{"compound": "zinc blende GaN with Be on 12.5% of the cation sites and Ti on 12.5% of the cation sites", "system": "stress-free, one quasi-random Ga36Be6Ti6N48 cell", "method": "HSE06 on r2SCAN+rVV10 geometries", "remark": "not checked against measurements", "ΔE_VBM with respect to the wurtzite phase (aligned at anion sites) [eV]": -0.31, "CBM relative to wurtzite CBM (aligned at the anions) [eV]": 0.26}
{"compound": "layered hexagonal AlN alloyed with Zn and Ge (4.17% and 4.17% of the cation sublattice, respectively), flat layers imposed", "system": "no applied stress, one SQS realization with cell contents Al₄₄Zn₂Ge₂N₄₈", "method": "HSE06 on r2SCAN+rVV10 geometries", "remark": "not checked against measurements", "ΔE_VBM with respect to the wurtzite phase (aligned at anion sites) [eV]": 0.86, "CBM relative to wurtzite CBM (aligned at the anions) [eV]": 0.02}
{"compound": "rock salt AlN with Ca on 16.7% of the cation sites and Ge on 16.7% of the cation sites", "system": "stress-free, one quasi-random Al32Ca8Ge8N48 cell", "method": "HSE06 on r2SCAN+rVV10 geometries", "remark": "not checked against measurements", "ΔE_VBM with respect to the wurtzite phase (aligned at anion sites) [eV]": 0.19, "CBM relative to wurtzite CBM (aligned at the anions) [eV]": 0.38}
{"compound": "layered hexagonal Al₀.₆₇Sc₀.₃₃N alloyed with Ca and Hf (8.33% and 8.33% of the cation sublattice, respectively), flat layers imposed", "system": "no applied stress, one SQS realization with cell contents Al₂₄Sc₁₆Hf₄Ca₄N₄₈", "method": "HSE06 on r2SCAN+rVV10 geometries", "remark": "not checked against measurements", "ΔE_VBM with respect to the wurtzite phase (aligned at anion sites) [eV]": 0.56, "CBM relative to wurtzite CBM (aligned at the anions) [eV]": -0.49}